formula	theory	remark	result
isolated Ag adatom at the B-type step (triangular microfacet) on Co(0001)	transition-state theory on RPBE	the same calculation in r2SCAN+rVV10 missed its lab check on barriers; only a scale, as the barrier is under 3 kT	single-path rate of terrace migration by hopping at 25 °C 2.3e+11 s⁻¹; single-path rate of terrace migration by hopping at 100 °C 3e+11 s⁻¹; single-path rate of terrace migration by hopping at 250 °C 4.1e+11 s⁻¹; single-path rate of terrace migration by hopping at 400 °C 4.9e+11 s⁻¹
Cu/Cu(111), single adatom at an A-type step with alternating Cu and Mg edge atoms	transition-state theory on r2SCAN+rVV10	this method missed its lab check on barriers; the adatom is metastable, as it's lower once it enters or rearranges the surface; the added element's arrangement is assumed; only a scale, as the barrier is under 3 kT	single-path rate of terrace migration by hopping at 25 °C 1.1e+11 s⁻¹; single-path rate of terrace migration by hopping at 100 °C 2e+11 s⁻¹; single-path rate of terrace migration by hopping at 250 °C 3.8e+11 s⁻¹; single-path rate of terrace migration by hopping at 400 °C 5.5e+11 s⁻¹
stepped Rh(100) surface with a single Ir adatom at a close-packed step	transition-state theory on r2SCAN+rVV10 with PBEsol's prefactor	this method missed its lab check on barriers; the program warned about an electronic state; the slab's magnetism may be an artefact	single-path rate of terrace migration by hopping at 25 °C 2.5e-09 s⁻¹; single-path rate of terrace migration by hopping at 100 °C 4.1e-05 s⁻¹; single-path rate of terrace migration by hopping at 250 °C 2.5 s⁻¹; single-path rate of terrace migration by hopping at 400 °C 1100 s⁻¹
a single Mo adatom at a close-packed step, with Si in every second site of its edge, of Mo(110)	transition-state theory on r2SCAN+rVV10	this method missed its lab check on barriers; the adatom is metastable, as it's lower once it enters or rearranges the surface; the slab's magnetism may be an artefact; the added element's arrangement is assumed	single-path rate of terrace migration by hopping at 25 °C 58 s⁻¹; single-path rate of terrace migration by hopping at 100 °C 7600 s⁻¹; single-path rate of terrace migration by hopping at 250 °C 2e+06 s⁻¹; single-path rate of terrace migration by hopping at 400 °C 4.3e+07 s⁻¹
Ag monomer at a step with a close-packed edge row on Ag(100)	transition-state theory on r2SCAN+rVV10	this method missed its lab check on barriers	single-path rate of terrace migration by hopping at 25 °C 4900 s⁻¹; single-path rate of terrace migration by hopping at 100 °C 280000 s⁻¹; single-path rate of terrace migration by hopping at 250 °C 2.7e+07 s⁻¹; single-path rate of terrace migration by hopping at 400 °C 3.4e+08 s⁻¹
isolated Cu adatom at the B-type step (triangular microfacet) on Ir(111)	transition-state theory on PBEsol with r2SCAN+rVV10's prefactor	the same calculation in r2SCAN+rVV10 missed its lab check on barriers	single-path rate of terrace migration by hopping at 25 °C 3.2e+09 s⁻¹; single-path rate of terrace migration by hopping at 100 °C 1.2e+10 s⁻¹; single-path rate of terrace migration by hopping at 250 °C 5.3e+10 s⁻¹
Cu monomer at an A step (square microfacet) on Ru(0001)	transition-state theory on PBEsol	the same calculation in r2SCAN+rVV10 missed its lab check on barriers	single-path rate of terrace migration by hopping at 25 °C 1.6e+10 s⁻¹; single-path rate of terrace migration by hopping at 100 °C 4.2e+10 s⁻¹
lone Ni adatom at an A-type step edge on the Ni(111) surface	transition-state theory on r2SCAN+rVV10 with RPBE's prefactor	this method missed its lab check on barriers; only a scale, as the barrier is under 3 kT	single-path rate of terrace migration by hopping at 250 °C 1.3e+11 s⁻¹; single-path rate of terrace migration by hopping at 400 °C 2.4e+11 s⁻¹